Simulation summary

formula	symmetry	case	functional	remark	hole conductivity effective mass (directional harmonic mean) [m₀]
W2TeO9	Cmmm, No. 65	-	SCAN	doubtful	1.767
ZnSnO2	P4mm, No. 99	under 1 GPa pressure	r2SCAN+rVV10	-	0.729